First-principles data

Q: What does r2SCAN+rVV10 give for MoCl5 adsorbed on a full inhibitor layer of 1-hexyne (bound by BuCCH → C6H9* + ½ H2; 5.9 per nm²), less one molecule per cell, on bare Mo(110) (1.54 nm² cell) (remark: it binds more strongly between the inhibitors; the adsorbed precursor is ionized, so this holds only at about one per cell)?
A: The minimum Cl(molecule)–H(inhibitor) distance is 2.61 Å, the vertical distance of the precursor's Mo above the undisturbed layer's highest heavy atom is 1.0 Å and the net molecular charge in the adsorbed state (Bader partitioning) is -0.67 e.

Q: What does r2SCAN+rVV10 give for dichlorobis(cyclopentadienyl)hafnium adsorbed on a full inhibitor layer of acetic acid (bound by AcOH + OH* → C2H3O2* + H2O; 3.4 per nm²) on amorphous SiO2 with 4.1 OH per nm² (1.45 nm² cell) (remark: one patch of a glass that a learned potential made; the slab has a lower form)?
A: The minimum Cl(molecule)–H(inhibitor) distance is 2.65 Å, the vertical distance of the precursor's Hf above the undisturbed layer's highest heavy atom is 0.9 Å and the net molecular charge in the adsorbed state (Bader partitioning) is 0.02 e.

Task: estimate the r2SCAN+rVV10 result for MoCl5 adsorbed on a full inhibitor layer of butylphosphonic acid (bound by BuPO3H2 → PC4H10O3* + ½ H2; 5.6 per nm²), less one molecule per cell, on clean (100)-oriented TiN surface (1.78 nm² cell) (remark: the adsorbed precursor is ionized, so this holds only at about one per cell).
Answer: minimum Cl(molecule)–H(inhibitor) distance 2.55 Å, vertical distance of the precursor's Mo above the undisturbed layer's highest heavy atom 1.0 Å and net molecular charge in the adsorbed state (Bader partitioning) -0.74 e

Task: estimate the r2SCAN+rVV10 result for dichlorobis(cyclopentadienyl)hafnium adsorbed on a full inhibitor layer of acetylacetone (enol) (bound by Hacac → C5H7O2* + ½ H2; 2.7 per nm²) on clean W(110) surface (1.48 nm² cell).
Answer: minimum Cl(molecule)–H(inhibitor) distance 2.86 Å, vertical distance of the precursor's Hf above the undisturbed layer's highest heavy atom 3.5 Å and net molecular charge in the adsorbed state (Bader partitioning) 0.01 e

Q: What does r2SCAN+rVV10 give for MoCl5 adsorbed on a full inhibitor layer of acetic acid (bound by AcOH → C2H3O2* + ½ H2; 6.7 per nm²), less one molecule per cell, on clean Cu(111) surface (1.48 nm² cell) (remark: it binds more strongly between the inhibitors; the adsorbed precursor is ionized, so this holds only at about one per cell)?
A: The minimum Cl(molecule)–H(inhibitor) distance is 2.60 Å, the vertical distance of the precursor's Mo above the undisturbed layer's highest heavy atom is 2.3 Å and the net molecular charge in the adsorbed state (Bader partitioning) is -0.69 e.

Q: What does r2SCAN+rVV10 give for MoCl5 adsorbed on a full inhibitor layer of trimethoxy(propyl)silane (bound by Si(nPr)(OMe)3 + H* → SiC5H13O2* + CH4O; 2.3 per nm²) on hydroxylated monoclinic ZrO2(-111), with 4.5 bridging OH per nm² (1.33 nm² cell)?
A: The minimum Cl(molecule)–H(inhibitor) distance is 2.73 Å, the vertical distance of the precursor's Mo above the undisturbed layer's highest heavy atom is 1.6 Å and the net molecular charge in the adsorbed state (Bader partitioning) is -0.05 e.